Computed values

Task: estimate the r2SCAN on r2SCAN+rVV10 geometries result for reacted AlMe2(OiPr) (split into C4H10AlO (on O) and CH3 (on Si)) on amorphous SiO2 with 4.1 OH per nm² (coverage 0.69 per nm²) (remark: one small patch, and a learned potential made the glass; the surface is metastable, as it has a lower form; other products may be lower).
Answer: shift of the vacuum level by the adsorbate (relative to the adsorbate-free surface) -0.44 eV

Task: estimate the r2SCAN on r2SCAN+rVV10 geometries result for reacted H2S (split into SH (on Al) and H (on O)) on bare α-Al2O3(0001) (coverage 0.73 per nm²) (remark: other products may be lower).
Answer: shift of the vacuum level by the adsorbate (relative to the adsorbate-free surface) 0.57 eV

Task: estimate the r2SCAN on r2SCAN+rVV10 geometries result for the adsorbed product of the step O-H* + O-AlCl2* → (O)2AlCl* + HCl (earlier: AlCl3 monomer binds at O-H and loses Cl as HCl) on (2×1)-reconstructed Si(100) surface with one Si–OH and one Si–H per dimer, all Si–OH on the same side of the row (coverage 0.85 per nm²) (remark: the product may have lower forms).
Answer: shift of the vacuum level by the adsorbate (relative to the adsorbate-free surface) 0.34 eV

Task: estimate the r2SCAN on r2SCAN+rVV10 geometries result for the adsorbed product of the step N-Hf(NH2)(NEtMe)2* + NH3 → N-Hf(NH2)2(NEtMe)* + HNEtMe (earlier: Hf(NEtMe)4 binds at N-H and loses NEtMe as HNEtMe, then NH3 replaces the grafted group's NEtMe with NH2, releasing HNEtMe) on β-Si3N4(0001) (6.0 NH2/nm², 6.0 NH/nm²) (coverage 0.67 per nm²) (remark: the product may have lower forms).
Answer: shift of the vacuum level by the adsorbate (relative to the adsorbate-free surface) 0.45 eV

Task: estimate the r2SCAN on r2SCAN+rVV10 geometries result for intact adsorbed acetylacetone (enol) on pristine (001) facet of m-HfO2 (coverage 0.95 per nm²) (remark: the surface is metastable, as it has a lower form; at best metastable, as a reacted form is lower; a bond of the surface opens).
Answer: shift of the vacuum level by the adsorbate (relative to the adsorbate-free surface) -0.53 eV